First-principles data

We ran transition-state theory on rev-vdW-DF2//r²SCAN+rVV10 on triisobutylaluminium adsorbed on a full inhibitor layer of (dimethylamino)trimethylsilane (bound by SiMe3(NMe2) → SiC5H14N* + ½ H2; 2.0 per nm²) on bare W(110) (1.48 nm² cell, gas at 10 Pa) (remark: not checked against measurements; with estimated vibrations) and found that its log10 of the equilibrium fractional coverage of the molecular (non-dissociated) precursor state at 250 °C, ignoring its reactions is -9.3.

We ran r²SCAN+rVV10 on the reaction Mo(NMe2)4 → Mo(NMe2)3* + NMe2* (Mo(NMe2)4 = tetrakis(dimethylamido)molybdenum) on amorphous HfO2 with 6.7 OH per nm² (1.19 nm² cell) (remark: a structure isn't fully relaxed; crowded by its periodic images; one patch of a glass that a learned potential made; other bonds change too) and found that its dTS(Mo–O) of the bond formed in the reaction is 2.06 Å, its dTS(N–Hf) of the bond formed in the reaction is 2.17 Å, its Mo–N separation at the saddle point for the bond that breaks is 2.86 Å and its lower bound on the imaginary frequency along the reaction coordinate at the transition state is 54 cm-1.

We ran transition-state theory on optB88-vdW//r²SCAN+rVV10 on the reaction Ru(EtCp)2 → Ru(EtCp)* + EtCp* (Ru(EtCp)2 = bis(ethylcyclopentadienyl)ruthenium) at a full inhibitor layer of butyltrihydroxysilane (bound by Si(nBu)(OH)3 → SiC4H11O3* + ½ H2; 5.4 per nm²), less one molecule per cell, on clean Cu(111) (lateral cell area 1.48 nm², under 10 Pa of gas) (remark: not checked against measurements; a surface atom is drawn up, over an unknown barrier; from a constrained structure, not a true saddle; the inhibitors move aside, over an unknown barrier; the reference layer relaxed to a lower form; with estimated vibrations) and found that its log k (base 10, k in s⁻¹) for the surface reaction from the adsorbed state at 250 °C is -20.0.

We ran transition-state theory on r²SCAN+rVV10 on (cyclopentadienyl)tris(dimethylamido)hafnium adsorbed on hydroxylated SiO₂(101) in the α-cristobalite phase with 4.9 single (Q³) silanol sites per nm² (1.63 nm² supercell) (remark: not checked against measurements) and found that its Arrhenius activation energy Ea,des for desorption of the intact molecule, T = 250 °C is 1.05 eV, its log10(ν_des / s⁻¹) for desorption of the intact molecule at 250 °C is 19.7, its log10[k_des,mol (s⁻¹)] at 150 °C is 7.2, its log10[k_des,mol (s⁻¹)] at 250 °C is 9.6, its log10[k_des,mol (s⁻¹)] at 350 °C is 11.2 and its log10[k_des,mol (s⁻¹)] at 450 °C is 12.3.

When the reaction O-H* + Ru(cymene)(chd) → O-Ru(chd)(cymene·H)* (Ru(cymene)(chd) = (1,3-cyclohexadiene)(p-cymene)ruthenium) on O-terminated TiN(111) with 1 ML O on the sites of the next N layer and H on 1/3 of the O atoms (0.93 nm² supercell) is calculated with r²SCAN+rVV10 (remark: this method missed its lab check on barriers; crowded by its periodic images; from a constrained structure, not a true saddle), the activation energy Ea referenced to the adsorbed state is 1.36 eV.

We ran r²SCAN+rVV10 on the reaction Ru(tmm)(CO)3 → C7H5O3Ru* + H* (by C-H scission; Ru(tmm)(CO)3 = tricarbonyl(trimethylenemethane)ruthenium) at a full inhibitor layer of octylphosphonic acid (bound by OctPO3H2 → PC8H18O3* + ½ H2; 5.7 per nm²) on clean Ru(0001) (1.57 nm² supercell) (remark: not checked against measurements; an inhibitor lifts off the surface, over an unknown barrier; from a constrained structure, not a true saddle; includes a rearrangement of the surface; the inhibitors move aside, over an unknown barrier) and found that its ETS relative to the separated reactants is 8.15 eV, its activation energy Ea referenced to the adsorbed state is 8.48 eV and its shift of the transition-state energy by the inhibitor, inhibited less uninhibited surface, each at its best site is 11.78 eV.